Computed values

## LaCuCoGe<sub>2</sub> (100) surface in #119, film 8.3 angstroms in thickness
DFT (PBEsol) results
N(E) within ~0.2 eV of E<sub>F</sub>: 0.742 states/eV per atom
degree of spin polarisation around E<sub>F</sub>: -12.23 %

## MnCoB<sub>4</sub> (110) surface in #25, film 4.7 angstroms in thickness
DFT-LDA results
remark: doubtful
N(E) within ~0.2 eV of E<sub>F</sub>: 0.568 states/eV per atom

## V2PAsS6 in Cm
DFT-LDA results
N(E) within ~0.2 eV of E<sub>F</sub>: 0.537 states/eV per atom
degree of spin polarisation around E<sub>F</sub>: 98.65 %
largest on-site spin moment: 2.114 μB

## B2 iron rhodium (110) surface in #221, film 12.6 angstroms in thickness
DFT (PBEsol) results
remark: doubtful
N(E) within ~0.2 eV of E<sub>F</sub>: 0.933 states/eV per atom

## ordered NiGe<sub>0.5</sub>Si<sub>0.5</sub> (001) surface in #4, film 4.6 angstroms in thickness
DFT (PBE) results
N(E) within ~0.2 eV of E<sub>F</sub>: 0.416 states/eV per atom

## TiSi, (100) film, about 10 Å thick, with C for the outermost Si
WC results
N(E) within ~0.2 eV of E<sub>F</sub>: 0.443 states/eV per atom

## Co<sub>6</sub>Pd in #12
vdW-DF-C09 results
N(E) within ~0.2 eV of E<sub>F</sub>: 1.137 states/eV per atom
degree of spin polarisation around E<sub>F</sub>: -73.43 %
largest on-site spin moment: 1.708 μB

## Pt2Ni3Cu, (001) film, about 12 Å thick ({101} on the underlying tetragonal axes), with Pd for the outermost Ni
DFT (PBE) results
remark: doubtful
N(E) within ~0.2 eV of E<sub>F</sub>: 1.459 states/eV per atom

## Rb3Bi in P63/mmc, (0001) surface, 17.4 Å film
DFT (PBE) results
N(E) within ~0.2 eV of E<sub>F</sub>: 0.126 states/eV per atom

## AuAlSn<sub>2</sub> (11-20) surface in #164, film 6.8 angstroms in thickness
DFT (PBEsol) results
N(E) within ~0.2 eV of E<sub>F</sub>: 0.478 states/eV per atom

## α-lanthanum carbide (001) surface, film 13.1 angstroms in thickness
DFT (PBEsol) results
N(E) within ~0.2 eV of E<sub>F</sub>: 0.330 states/eV per atom

## ZnAg<sub>3</sub> (0001) surface in #194, film 4.6 angstroms in thickness
DFT (PBEsol) results
remark: doubtful
N(E) within ~0.2 eV of E<sub>F</sub>: 0.410 states/eV per atom